Calculated properties

amorphous silicon oxycarbide with 9% C and no H (modelled as Si42C10O64), reaction Si-C + HF → Si-F + H-C of one molecule with one Si-C bond, mean over 3 typical bonds by rev-vdW-DF2 on r2SCAN+rVV10 geometries (remark: the same calculation in r2SCAN+rVV10 missed its lab check on reaction energies; the glass is a bond-switching model) → reaction energy relative to the gas-phase molecule and the pristine glass (negative = exothermic) 0.05 eV
P21/c HfO2 co-doped with 3.12% La and 3.12% Al on the cation sublattice, charge-compensated by vacancies on 1.56% of O sites, fully relaxed, single Hf30LaAlO63 SQS by PBEsol (remark: not checked against measurements) → minimum pseudocubic lattice parameter 5.101 Å, pseudocubic lattice parameter bpc, with apc ≤ bpc ≤ cpc 5.168 Å, longest pseudocubic lattice constant 5.284 Å
amorphous SiO2 with 4.1 OH per nm², inhibitor layer of butylphosphonic acid (bound by BuPO3H2 + OH* → PC4H10O3* + H2O), 1.45 nm² cell by optB88-vdW//r2SCAN+rVV10 (remark: r2SCAN+rVV10 missed its lab check on layers' densities and losses; one patch of a glass that a learned potential made; the reference surface relaxed to a lower form; the slab has a lower form) → incremental reaction energy per molecule from 0 to 0.7 molecules per nm² -1.00 eV, incremental reaction energy per molecule from 0.7 to 1.4 molecules per nm² -0.84 eV, incremental reaction energy per molecule from 1.4 to 2.1 molecules per nm² -0.59 eV, incremental reaction energy per molecule from 2.1 to 2.8 molecules per nm² -1.08 eV, incremental reaction energy per molecule from 2.8 to 3.4 molecules per nm² -0.83 eV, incremental reaction energy per molecule from 3.4 to 4.1 molecules per nm² 0.14 eV
wurtzite AlN [P63mc, #186], Nb_Al by DD-RSH-CAM (remark: less sure for a partly filled d or f shell) → (1+/2+) thermodynamic transition level above the valence band edge 3.27 eV, (1+/2+) thermodynamic transition level below the conduction band edge 3.13 eV, (0/1+) thermodynamic transition level above the valence band edge 4.05 eV, donor ionization energy (0/1+) 2.34 eV, acceptor ionization energy (1-/0) 5.74 eV, (1-/0) thermodynamic transition level below the conduction band edge 0.65 eV
gas-phase dissociation SiEt2Cl2⁻ → SiEtCl2 + C2H5⁻ by ωB97M-V//ωB97X-D3(BJ) (remark: not checked against measurements; the ion is at best metastable) → dissociation energy at 0 K 3.99 eV
fcc Ir(100) roughened by a compact island of about half a monolayer of its own atoms, simulation cell covering 118 Å² of surface by r2SCAN + Boltzmann transport (remark: this method missed its lab check) → fraction of drift momentum lost in surface scattering, 1 - p (0 if specular) 0.789, surface-scattering contribution to the resistivity–thickness product per surface, thick-film limit 5.85 μΩ cm nm
AlN in the NaCl (B1) structure containing 8.33% zinc and 4.17% vanadium on the metal sites, fully relaxed, single Al42Zn4V2N48 SQS by LDA (remark: the same calculation in r2SCAN+rVV10 missed its lab check) → relative energy with respect to the wurtzite phase 247.0 meV per formula unit
Au single atom on free-standing 1L 1H-MoS2 with an opposite-face S divacancy at minimum separation, at 2% biaxial tensile strain by rev-vdW-DF2 on r2SCAN+rVV10 geometries (remark: the same calculation in r2SCAN+rVV10 missed its lab check; the top is a crossing of two electronic states) → relative energy of the permeation transition state (reference: isolated atom) -0.82 eV, energy relative to an adatom on the pristine sheet at the transition state for passing through 0.10 eV
an isolated pair of neutral Ne and W atoms, lowest electronic state found, relative to the separate atoms by scalar-relativistic PBE0 (remark: not checked against measurements; lacks spin-orbit coupling, which matters here) → interaction potential at an internuclear distance of 2.4 Å 0.486 eV, interaction potential at an internuclear distance of 2.6 Å 0.270 eV, interaction potential at an internuclear distance of 2.8 Å 0.150 eV, interaction potential at an internuclear distance of 3 Å 0.082 eV
α-As2Se3, Ga_As, Wyckoff 4e, CN = 3 (Se), ⟨d⟩ = 2.42 Å, μ = μ(pure element) for each species by r2SCAN+rVV10 with HSE06 band edges (remark: not checked against measurements) → energy of defect formation with the Fermi level at the gap centre -0.67 eV, most stable charge state with the Fermi level at midgap 0.00 e
the gas-phase reaction TiCl3(NHiPr) → TiCl3(NH2) + propene by PBE0-D3(BJ) (remark: not checked against measurements) → reaction enthalpy ΔHr at T = 298 K 97.1 kJ/mol, reaction entropy at 298 K and 1 bar 193 J/(mol K)
beta-Ga2O3 [C2/m], vacancy of Ga next to interstitial H, charge -1, spin 1/2, on the Ga site with 4 O at a mean 1.84 Å, about Cs symmetry, nucleus: H with 1 O at 0.97 Å, part of the defect, 6.45 Å from the atom with the most spin by PBEsol on HSE06 geometries → isotropic ¹H HFCC a_iso -0.03 MHz, ¹H anisotropic hyperfine constant b (A∥ = a + 2b) 0.38 MHz, atomic spin population (Voronoi partitioning) 0.000 electrons
gas-phase dissociative ionization e⁻ + AlMe2Br → AlMe2⁺ + Br + 2 e⁻ by ωB97M-V//ωB97X-D3(BJ) (remark: not checked against measurements) → 0 K thermochemical threshold energy 10.59 eV
the gas-phase ion-pair formation e⁻ + SeHMe → SeMe⁺ + H⁻ + e⁻ by PBE0-D3(BJ)//ωB97X-D3(BJ) (remark: not checked against measurements) → 0 K thermochemical threshold energy 11.31 eV
Si-Cl bond breaking in SiCl3-Cl (etchant: HF, solvent: water), 1 M etchant, 3 more waters treated explicitly, associative channel by r2SCAN-D4/SMD//B3LYP-D4 (remark: this method missed its lab check) → reactant-complex free energy at 25 °C, referenced to the free reactants 34.1 kJ/mol, relative Gibbs free energy of TS1 (Si-F bond forming and 2 H transfers, 25 °C, separated reactants set to zero) 53.9 kJ/mol, relative Gibbs energy of the intermediate adduct (25 °C, separated reactants taken as zero) 0.0 kJ/mol, free energy of the second transition state (Si–Cl bond breaking) relative to the isolated reactants at 25 °C 7.5 kJ/mol, Gibbs energy ΔG of the post-reactive complex relative to the reactants at infinite separation (25 °C) -16.0 kJ/mol
bare (001) face of TiSi2 in the C54 structure (Strukturbericht notation), tetrakis(dimethylamido)hafnium adsorbed on a full inhibitor layer of bis(dimethylamino)dimethylsilane (bound by SiMe2(NMe2)2 → SiC4H12N* + C2H6N*; 1.3 per nm²), less one molecule per cell,, slab cell with a surface area of 1.57 nm² by r2SCAN+rVV10 (remark: the slab has a lower form) → shortest hafnium–silicon distance, from the molecule to the surface 2.83 Å, shortest nitrogen–titanium distance, from the molecule to the surface 2.13 Å, precursor Hf height relative to the top of the undisturbed layer (highest heavy atom) -0.9 Å, adsorbate net charge from Bader analysis -0.27 e
B2H6 adsorbed on β-Si3N4(0001) with 6.0 OH and 6.0 NH per nm², coverage 0.67 per nm², intact by rev-vdW-DF2//r2SCAN+rVV10 (remark: not checked against measurements; the surface is metastable, as it has a lower form) → adsorption energy, defined as E(adsorbate/surface) − E(surface) − E(free adsorbate) -0.26 eV
the gas-phase dissociation PtI4⁻ → PtI3 + I⁻ by ωB97M-V//ωB97X-D3(BJ) (remark: not checked against measurements) → dissociation energy at 0 K 2.61 eV
CH3CCH_ads → CH2CCH_ads + H_ads step on the Ru/Si-terminated surface of CsCl-type RuSi(110) by r2SCAN+rVV10//rev-vdW-DF2 (remark: not checked against measurements) → energy change of the surface reaction, each species adsorbed on its own 0.40 eV
the first transition state in the aqueous cleavage of the Si-Ge bond of SiH2(GeH3)-GeH3 (a cluster model of SiGe) by HO2⁻ (keeping its O-O bond), 3 further explicit waters, etchant at 1 mol/L, associative path; at this point: Si-O forms by ωB97M-V/SMD//B3LYP-D4 → Si-Ge Wiberg bond order (bond to the leaving group) 0.97, IAO partial charge of the central Si 0.37 e, leaving-germanium IAO charge 0.20 e, Wiberg index of the developing Si···O bond 0.17
Si at the Σ11 (113)[1-10] symmetric tilt grain boundary in bcc Mo, one solute atom per 0.99 nm² by RPBE (remark: the same calculation in r2SCAN missed its lab check) → segregation energy at the most stable site, relative to a substitutional site in bulk Mo (negative = favorable segregation) -1.26 eV
bare copper(111), reaction Et2S → C2H5S* + C2H5* (Et2S = diethyl sulfide), 0.88 nm² supercell, gas pressure 10 Pa by transition-state theory on r2SCAN+rVV10 (remark: this method missed its lab check on sticking probabilities; a structure isn't fully relaxed; with estimated vibrations) → log₁₀ of the Arrhenius prefactor for the surface reaction starting from the adsorbed state, in s⁻¹, at 250 °C 13.4, decadic logarithm of the rate coefficient in s⁻¹ for reaction out of the adsorbed state at 250 °C 0.2
non-polar orthorhombic (Pbcn) HfO2 with In on 18.8% of the cation sites and compensating vacancies on 4.69% of the O sites, stress-free, one quasi-random Hf26In6O61 cell by r2SCAN+rVV10 → Q_Bader(In), mean 1.97 e, Q_Bader(Hf), mean 2.73 e, Q_Bader(O), mean -1.36 e
SiH2 adsorbate on the clean (110) surface of tungsten, molecularly adsorbed at 0.88 per nm² by vdW-DF2 (remark: the same calculation in r2SCAN+rVV10 missed its lab check; at best metastable, as a reacted form is lower in r2SCAN+rVV10) → adsorption energy, defined as E(adsorbate/surface) − E(surface) − E(free adsorbate) -3.44 eV
the reaction CH2C(C)C(C)CHO* → CH2C(C)C(C)CO* + H* on Ru(0001) by optB88-vdW//rev-vdW-DF2 (remark: not checked against measurements) → energy change of the surface reaction, each species adsorbed on its own 0.19 eV
Al [Fm-3m], Zn on Al's site at the intrinsic stacking fault on (111) by r2SCAN (VASP) → Bader charge of Zn at the site nearest the fault plane -0.5 e, minimum Zn–Al separation for the site nearest the fault plane 2.805 Å, distance of the Zn atom from its nominal position when occupying the site nearest the fault plane 0.02 Å, Q_Bader(Zn), far from the fault -0.5 e, d_min(Zn–Al) far from the fault 2.814 Å, off-center displacement of Zn far from the fault 0.00 Å
gas-phase reaction CH3NHCN → CH3NCN + H by rev-vdW-DF2//PBE0-D3(BJ) (remark: not checked against measurements) → reaction enthalpy ΔrH at T = 298 K 362.5 kJ/mol
amorphous InGaZnO4 of low density (4.75 g/cm³), O atom (neighbours Zn at 1.97 Å (which has 4 O), In at 2.03 Å (4 O), In at 2.15 Å (6 O)), defect-free, quenched sample 3, 1 eV broadening, energy scale calibrated to ZnO's measured peak by r2SCAN with a full core hole (remark: such values missed their lab check; a learned potential made the glass) → oxygen K-edge XAS onset (0.25 Mb cross-section threshold) 530.63 eV, normalized first moment of the O K-edge XAS spectrum over 528–548 eV 538.04 eV, position of the 1st of 3 absorption peaks at the O K edge 533.0 eV, absorption peak position E_peak at the O K edge (peak 2 of 3) 534.9 eV, energy of the 3rd of 3 peaks in the O K-edge XAS spectrum 542.7 eV
antipolar o-ZrO2 (Pbca) with 3.12% of cation sites occupied by Y and 3.12% by Ta, fully relaxed, single Zr30YTaO64 SQS by r2SCAN+rVV10 → effective number of nearest neighbors of O 3.4, mean bond length around O 2.145 Å
borophosphosilicate glass (BPSG) with 3 B and 2 P atoms per 14 Si atoms (Si28B6P4O75 cell), reaction B-O + H2O → B-OH + H-O of one molecule with one B-O bond, arithmetic mean across 3 typical bonds by r2SCAN on r2SCAN+rVV10 geometries (remark: the same calculation in r2SCAN+rVV10 missed its lab check on reaction energies; the glass is a bond-switching model) → reaction energy relative to the gas-phase molecule and the pristine glass (negative = exothermic) -0.10 eV
the reaction TaCp(CO)4* + H* → Ta(CO)4* + CpH* on Al-terminated Al3Ta(110) by harmonic transition-state theory on optB88-vdW//rev-vdW-DF2 (remark: the same calculation in rev-vdW-DF2 missed its lab check on barriers; the surface itself rearranges; only an estimate, as no saddle converged) → log10 of the forward rate coefficient in s⁻¹ per surface site at 200 °C, for unit coverages of the reactants -5.2, log10 of the forward rate coefficient in s⁻¹ per surface site at 300 °C, for unit coverages of the reactants -1.9, log10 of the forward rate coefficient in s⁻¹ per surface site at 400 °C, for unit coverages of the reactants 0.5, log10 of the reverse rate constant in s⁻¹ at 300 °C, per site at unit coverages -9.4
gaseous Al(SH)3, name: tris(sulfanyl)aluminium by ωB97M-V//ωB97X-D3(BJ) → cation energy change on optimisation from the neutral molecule's geometry -0.56 eV